First-principles data

V_O–H complex near the a-Al2O3/a-SiO2 interface (z = 0.6 Å into amorphous Al2O3, with z = 0 at interface 1) was studied in HISS (remark: one site in one model; one charge is only metastable; the glass itself may hold the carrier; the passivant doesn't stay bonded at the defect; includes a wider rearrangement of the stack; its depth differs with its charge; the same calculation in HSE06 missed its lab check), where its E(+2/+1) − EV, with EV of amorphous Al2O3 equals -0.75 eV.